DFT results

Task: estimate the r2SCAN with HSE06 band edges result for HfRu on SiGe(001) (remark: this method failed its lab check).
Answer: n-SBH 0.59 eV and p-SBH 0.44 eV

Q: What does r2SCAN+rVV10 with HSE06 band edges give for Im-3m Fe(110) on P21/m HfS3(001) (remark: this method failed a lab check: a barrier's change between two metals on one substrate)?
A: The n-SBH is 0.13 eV and the p-SBH is 1.81 eV.